GGA-PBE run on rhombohedral Li2ZrTeO6 (space group R3), -0.8% equibiaxial strain in (0001) (remark: doubtful) finished: extraordinary minus ordinary refractive index = 0.063
LDA run on vacancy-ordered double perovskite K2PtBr6 (space group Fm-3m) finished: extraordinary minus ordinary refractive index = 0.000
GGA-PBEsol run on calcite-type ScBO3 (remark: doubtful) finished: extraordinary minus ordinary refractive index = -0.095
r²SCAN run on tetragonal Th2N2S (space group I4/mmm) (remark: doubtful: two programs disagree under PBEsol) finished: extraordinary minus ordinary refractive index = -0.184
GGA-PBEsol run on cubic GeSiO4 (space group F-43m), at the lattice parameters of ZrSiO4 finished: extraordinary minus ordinary refractive index = 0.000
LDA run on antiperovskite K3OCl finished: extraordinary minus ordinary refractive index = 0.000
GGA-PBEsol run on zinc-blende AlSb finished: extraordinary minus ordinary refractive index = 0.000
GGA-PBE run on tetragonal CaPbTi2O6 (space group P4mm), under 10 GPa (remark: doubtful) finished: extraordinary minus ordinary refractive index = -0.111
r²SCAN run on tetragonal MgTiO3 (space group P4mm) (remark: doubtful: two programs disagree under PBEsol) finished: extraordinary minus ordinary refractive index = -0.052
GGA-PBEsol run on tetragonal perovskite BaTiO3, +0.75% equibiaxial strain in (001) (remark: doubtful) finished: extraordinary minus ordinary refractive index = -0.105 [expt.: unstrained BaTiO3 (P4mm): size of the birefringence = 0.056 (single crystal, at 546 nm, 298 K)]
PBEsol+D3(BJ) run on cubic Cd4SeS3 (space group P-43m) finished: extraordinary minus ordinary refractive index = 0.000
r²SCAN run on trigonal MgBe2As2 (space group P-3m1) (remark: doubtful: two programs disagree under PBEsol) finished: extraordinary minus ordinary refractive index = 0.017
GGA-PBEsol run on tetragonal SrTiO3 (space group P4mm) (remark: doubtful: two programs disagree under PBEsol) finished: extraordinary minus ordinary refractive index = -0.043 [expt.: SrTiO3 (phase not stated): size of the birefringence = 0.0024 (single crystal, fully 18O-substituted, approximate low-temperature maximum, under 1.40 kV/cm along [110], rotating analyzer)]
GGA-PBE run on wurtzite ZnS, uniaxially strained by +1% along [0001] (remark: doubtful) finished: extraordinary minus ordinary refractive index = 0.035 [expt.: unstrained ZnS (wurtzite, P63mc): size of the birefringence = 0.02]
PBE+D3(BJ) run on rhombohedral CdCl2 (space group R-3m) (remark: doubtful) finished: extraordinary minus ordinary refractive index = -0.175
GGA-PBE run on cubic BiScO3 (space group Pm-3m), under 5 GPa finished: extraordinary minus ordinary refractive index = 0.000
GGA-PBE run on cubic AgBr (space group F-43m) finished: extraordinary minus ordinary refractive index = 0.000
GGA-PBE run on cubic KAg3Li4S4 (space group P-43m) finished: extraordinary minus ordinary refractive index = 0.000
GGA-PBE run on zinc-blende CdS (space group F-43m), under 3 GPa finished: extraordinary minus ordinary refractive index = 0.000 [expt.: CdS (P63mc) at ambient pressure: size of the birefringence = 0.014 (single crystal, at 550 nm)]
GGA-PBE run on trigonal CsNaI2 (space group P-3m1) (remark: doubtful) finished: extraordinary minus ordinary refractive index = 0.037
GGA-PBEsol run on wurtzite AlN (space group P63mc), uniaxially strained by +2.4% along [0001] (remark: doubtful) finished: extraordinary minus ordinary refractive index = 0.065
LDA run on cubic K2TaBiO6 (space group Fm-3m) finished: extraordinary minus ordinary refractive index = 0.000